First-principles data

barium telluride, (110) thin film, about 10 Å thick, with Sr for the outermost Ba by DFT-LDA → ionization potential 4.53 eV